Computed values

GdRu2B2 (Fddd), (010) surface
functional: r2SCAN meta-GGA
work function: 4.07 eV

(211) tetragonal Pr₂Pd₂Ag surface (P4/mbm, No. 127)
functional: r2SCAN meta-GGA
work function: 3.12 eV

(021) orthorhombic HgSnSe surface (Cmme, No. 67)
functional: r2SCAN+rVV10
work function: 4.14 eV

(103) tetragonal Co₄Ga₃Ge surface (P4/mmm, No. 123)
functional: r2SCAN meta-GGA
work function: 4.51 eV

HfZrRu2 (Fm-3m), (211) surface
functional: r2SCAN meta-GGA
work function: 3.41 eV

(101̄2) hexagonal ScVB₄ surface (P6/mmm, No. 191)
functional: r2SCAN meta-GGA
work function: 4.17 eV

(101̄2) hexagonal Hf₁₀Ga₃Sb₃ surface (P6̄2m, No. 189)
functional: r2SCAN meta-GGA
work function: 4.07 eV

(102) tetragonal TlCu₄Te₃ surface (P4/mmm, No. 123)
functional: r2SCAN meta-GGA
work function: 4.71 eV

(110) half-Heusler MgCuBi surface
functional: r2SCAN meta-GGA
work function: 3.96 eV

(100) tetragonal TaPd₁₂In₃ surface (I4/mmm, No. 139)
functional: r2SCAN meta-GGA
work function: 4.24 eV

(211) tetragonal Hf₂NbSi₂ surface (P4/mbm, No. 127)
functional: r2SCAN meta-GGA
work function: 4.03 eV

HfTaB3 (Cmcm), (101) surface
functional: r2SCAN meta-GGA
work function: 4.09 eV